First-principles data

According to HSE06, a N-site vacancy paired with a Ca-on-Al substitution in w-aluminum nitride (charge -1, spin 1/2, about C1 symmetry, nucleus: Al with 3 N at 1.88 to 1.94 Å, 3.17 Å from the atom with the most spin) (remark: the isotropic part lacks core polarization) has an isotropic hyperfine parameter a for ²⁷Al of 118 MHz and a b(²⁷Al) = (A$_∥$ − A$_{iso}$)/2 of 11.5 MHz.